First-principles data

crystal, symmetry, case, theory, remark, result
MoIr6Rh, #187, "neutral vacant iridium site (Va_Ir) (site 2 of 2), 24-atom cell", HSE12s, -, D(E) averaged from about 0.4 eV below to about 0.4 eV above E_F 0.764 states/eV per atom
CaNi3CuB, #191, "copper-site cobalt (Co_Cu), 1 in 6", r²SCAN+rVV10, -, D(E) averaged from about 0.4 eV below to about 0.4 eV above E_F 0.411 states/eV per atom; spin polarization near E_F -13.68 %; total spin moment per cell 2.112 μB; maximum site-projected spin moment 1.948 μB
InSnSb, #186, "indium-site magnesium (Mg_In), 25% Mg", r²SCAN+SOC, -, D(E) averaged from about 0.4 eV below to about 0.4 eV above E_F 0.343 states/eV per atom
Hf5Ge4, P63/mcm, "neutral Ge vacancy (8-fold site), 36-atom cell", N12, -, D(E) averaged from about 0.4 eV below to about 0.4 eV above E_F 0.487 states/eV per atom
Mn3Fe2Si3, #193, "silicon-site bismuth (Bi_Si), 16.7% Bi", HSE12, -, D(E) averaged from about 0.4 eV below to about 0.4 eV above E_F 0.285 states/eV per atom; spin polarization near E_F -7.18 %; total spin moment per cell 33.91 μB; maximum site-projected spin moment 4.187 μB
Pd5Ag3, Cmmm, -, OFR2, -, D(E) averaged from about 0.4 eV below to about 0.4 eV above E_F 0.877 states/eV per atom
Fe5Pt3Ni2, #123, "nickel-site palladium (Pd_Ni), 25% Pd", rMS-RPBEl, -, D(E) averaged from about 0.4 eV below to about 0.4 eV above E_F 0.661 states/eV per atom; spin polarization near E_F -44.69 %; total spin moment per cell 33.59 μB; maximum site-projected spin moment 2.996 μB
Y5Ir3, #9, -, SOGGA11, -, D(E) averaged from about 0.4 eV below to about 0.4 eV above E_F 0.705 states/eV per atom
MgCdHf2Bi2, Cmcm, -, r²SCAN, -, D(E) averaged from about 0.4 eV below to about 0.4 eV above E_F 0.439 states/eV per atom; enthalpy of mixing ΔH_mix from the I4/mmm end members MgHfBi and CdHfBi 3.772 meV atom⁻¹
Ca2Ag2Al3, #12, "silver-site cadmium (Cd_Ag), 1 in 12", HSE, -, D(E) averaged from about 0.4 eV below to about 0.4 eV above E_F 0.364 states/eV per atom
La12In3Al, P4/mmm, "Y substituting for La (site 3 of 5), 1 in 24", LDA, -, D(E) averaged from about 0.4 eV below to about 0.4 eV above E_F 1.176 states/eV per atom
MnPt4Ni4, #139, -, r²SCAN+rVV10, -, D(E) averaged from about 0.4 eV below to about 0.4 eV above E_F 0.960 states/eV per atom; spin polarization near E_F -42.80 %; maximum site-projected spin moment 3.800 μB
CoNi2Cu3Al6, #65, "neutral aluminum-on-copper antisite defect (Al_Cu) (next to 8 Al, 3 Cu and 3 Ni), 24-atom cell", r²SCAN+rVV10, -, D(E) averaged from about 0.4 eV below to about 0.4 eV above E_F 0.226 states/eV per atom; spin polarization near E_F -14.26 %; total spin moment per cell 1.323 μB; maximum site-projected spin moment 0.791 μB
MgIn2AlSn2, #72, -, vdW-DF3-opt1, doubtful, D(E) averaged from about 0.4 eV below to about 0.4 eV above E_F 0.345 states/eV per atom
Pt9InSn2, #123, "neutral vacant platinum site (Va_Pt) (site 3 of 4), 24-atom cell", rev-vdW-DF2, -, D(E) averaged from about 0.4 eV below to about 0.4 eV above E_F 0.490 states/eV per atom
Ti2Ru5Al3, #2, -, GGA-PBEsol, -, D(E) averaged from about 0.4 eV below to about 0.4 eV above E_F 0.620 states/eV per atom
Ru3Co2NiCu2, #21, "cobalt-site platinum (Pt_Co) (site 2 of 2), 1 in 8", r²SCAN, -, D(E) averaged from about 0.4 eV below to about 0.4 eV above E_F 1.004 states/eV per atom; spin polarization near E_F -17.34 %; total spin moment per cell 22.95 μB; maximum site-projected spin moment 1.959 μB
NbMo7, #123, "niobium-site tungsten (W_Nb), 1 in 4", r²SCAN+SOC, -, D(E) averaged from about 0.4 eV below to about 0.4 eV above E_F 0.520 states/eV per atom
GaAl6P3As4, #2, "neutral vacant aluminum site (Va_Al) (next to 3 As and 3 P), 28-atom cell", v2-sregTM, -, D(E) averaged from about 0.4 eV below to about 0.4 eV above E_F 0.414 states/eV per atom
Y4Cu2ZnGa, #166, "gallium-site lead (Pb_Ga), 1 in 4", GGA-PBEsol, -, D(E) averaged from about 0.4 eV below to about 0.4 eV above E_F 0.847 states/eV per atom
IrRhSn, #62, -, HSEsol+SOC, -, D(E) averaged from about 0.4 eV below to about 0.4 eV above E_F 0.433 states/eV per atom
HfTi2N3, #2, "neutral vacant titanium site (Va_Ti) (site 2 of 2), 24-atom cell", optB88-vdW, -, D(E) averaged from about 0.4 eV below to about 0.4 eV above E_F 0.371 states/eV per atom
Sc3Ru2Pt, #164, "neutral vacant scandium site (Va_Sc) (next to 4 Pt and 4 Ru), 36-atom cell", HSE, -, D(E) averaged from about 0.4 eV below to about 0.4 eV above E_F 0.390 states/eV per atom
fluorite-type PtIn2, -, "indium-site mercury (Hg_In), 1 in 16", r²SCAN+SOC, -, D(E) averaged from about 0.4 eV below to about 0.4 eV above E_F 0.396 states/eV per atom